Calculated properties

Q: What does PET-MAD-S 1.6 (machine-learned potential) give for rhombohedral Ga1 In4 Se2 Te3 (R3m, #160)?
A: The lowest optical phonon at the zone centre (negative if imaginary) is 31.00 cm⁻¹.

Task: estimate the MACE-MPA-0 (machine-learned potential) result for monoclinic Al4 Ni1 Sc1 (P2₁/m, #11).
Answer: lowest optical phonon at the zone centre (negative if imaginary) 120.6 cm⁻¹

Q: What does DFT-PBEsol give for tetragonal Al1 Bi1 O6 Sr2 (I4/m, #87)?
A: The lowest optical phonon at the zone centre (negative if imaginary) is -49.83 cm⁻¹.

Q: What does PET-MAD-S 1.6 (machine-learned potential) give for tetragonal Ag4 As2 Ba1 (P4₂/mnm, #136)?
A: The lowest optical phonon at the zone centre (negative if imaginary) is 52.22 cm⁻¹.

Q: What does rVV10 give for monoclinic F8 Ge2 Sn1 (C2/m, #12)?
A: The lowest optical phonon at the zone centre (negative if imaginary) is 55.94 cm⁻¹.

Task: estimate the PET-MAD-S 1.6 (machine-learned potential) result for PdAgSn4 (P4/mmm).
Answer: lowest optical phonon at the zone centre (negative if imaginary) 56.28 cm⁻¹

Q: What does MACE-MPA-0 (machine-learned potential) give for orthorhombic As1 In6 Sb5 (Amm2, #38) (remark: doubtful: it relaxed to a cell whose proportions differ from the given one's by over 8%)?
A: The lowest optical phonon at the zone centre (negative if imaginary) is 14.27 cm⁻¹.

Task: estimate the MACE-MPA-0 (machine-learned potential) result for In4GaAs5 (I-4m2).
Answer: lowest optical phonon at the zone centre (negative if imaginary) 44.83 cm⁻¹

Task: estimate the DFT-PBEsol result for CaY3Zr2N6 (C2/m).
Answer: lowest optical phonon at the zone centre (negative if imaginary) 131.6 cm⁻¹

Q: What does DFT-PBEsol give for orthorhombic Cs2 Sb1 Tl1 (Imm2, #44)?
A: The lowest optical phonon at the zone centre (negative if imaginary) is 34.03 cm⁻¹.

Q: What does MACE-MPA-0 (machine-learned potential) give for tetragonal Ga1 Mg8 (I4/mmm, #139)?
A: The lowest optical phonon at the zone centre (negative if imaginary) is 89.25 cm⁻¹.

Q: What does DFT (LDA) give for orthorhombic S2 Se1 Y2 (Immm, #71)?
A: The lowest optical phonon at the zone centre (negative if imaginary) is 50.48 cm⁻¹.

Q: What does PET-OMat-S (machine-learned potential) give for rhombohedral Cu2 La1 Ni1 (R3m, #160)?
A: The lowest optical phonon at the zone centre (negative if imaginary) is 72.72 cm⁻¹.

Q: What does EAM (force field) give for tetragonal Co3 Ni2 Pt1 (I4₁/amd, #141)?
A: The lowest optical phonon at the zone centre (negative if imaginary) is 75.25 cm⁻¹.

Task: estimate the SevenNet-0 (machine-learned potential) result for InGaNAs (P3m1).
Answer: lowest optical phonon at the zone centre (negative if imaginary) 61.18 cm⁻¹

Q: What does PET-OMat-S (machine-learned potential) give for cubic In1 Mg1 Pt1 (F4̄3m, #216)?
A: The lowest optical phonon at the zone centre (negative if imaginary) is 127.9 cm⁻¹.

Task: estimate the PET-OMat-S (machine-learned potential) result for Ta8V (I4/mmm).
Answer: lowest optical phonon at the zone centre (negative if imaginary) 71.61 cm⁻¹

Task: estimate the PET-OMAD-S (machine-learned potential) result for rhombohedral Al3 In1 P3 Sb1 (R3m, #160).
Answer: lowest optical phonon at the zone centre (negative if imaginary) 43.86 cm⁻¹

Task: estimate the PET-OMAD-S (machine-learned potential) result for monoclinic Ag1 La2 Si2 (C2/m, #12).
Answer: lowest optical phonon at the zone centre (negative if imaginary) 52.41 cm⁻¹

Q: What does PET-OMat-S (machine-learned potential) give for AgSn4Sb5 (I4/mmm)?
A: The lowest optical phonon at the zone centre (negative if imaginary) is 15.50 cm⁻¹.

Task: estimate the MACE-MPA-0 (machine-learned potential) result for rhombohedral Au1 La1 O1 (R3̄m, #166).
Answer: lowest optical phonon at the zone centre (negative if imaginary) 67.68 cm⁻¹

Q: What does EAM (force field) give for rhombohedral Ni2 Pd1 Pt1 (R3̄m, #166)?
A: The lowest optical phonon at the zone centre (negative if imaginary) is 59.00 cm⁻¹.

Q: What does DFT-PBEsol give for Ag3Cu2 (P4/mmm)?
A: The lowest optical phonon at the zone centre (negative if imaginary) is 43.87 cm⁻¹.

Task: estimate the PET-OMat-S (machine-learned potential) result for monoclinic Fe2 Ni3 Pt4 (C2/m, #12).
Answer: lowest optical phonon at the zone centre (negative if imaginary) 87.88 cm⁻¹

Q: What does DFT-PBEsol give for trigonal Ca1 Pb2 Te3 (P3̄m1, #164)?
A: The lowest optical phonon at the zone centre (negative if imaginary) is 47.71 cm⁻¹.

Task: estimate the DFT-PBEsol result for ScPt2In (P4/mmm).
Answer: lowest optical phonon at the zone centre (negative if imaginary) 89.43 cm⁻¹

Q: What does DFT-PBEsol give for cubic Ag1 Au1 Sb1 (F4̄3m, #216)?
A: The lowest optical phonon at the zone centre (negative if imaginary) is 99.43 cm⁻¹.

Q: What does SevenNet-0 (machine-learned potential) give for MoRh4Pt4 (I4/mmm)?
A: The lowest optical phonon at the zone centre (negative if imaginary) is 40.63 cm⁻¹.

Q: What does DFT-PBEsol give for tetragonal Ba2 La4 O2 Sb3 (I4/mmm, #139)?
A: The lowest optical phonon at the zone centre (negative if imaginary) is 40.83 cm⁻¹.

Q: What does DFT-PBEsol give for orthorhombic Lu2 O5 Zr1 (Cmcm, #63)?
A: The lowest optical phonon at the zone centre (negative if imaginary) is 81.37 cm⁻¹.

Q: What does DFT-PBEsol give for Sc5Co4Cu (P4/mmm)?
A: The lowest optical phonon at the zone centre (negative if imaginary) is 62.28 cm⁻¹.

Q: What does DFT-PBEsol give for monoclinic Ag4 Se4 Si1 (Cm, #8)?
A: The lowest optical phonon at the zone centre (negative if imaginary) is 38.05 cm⁻¹.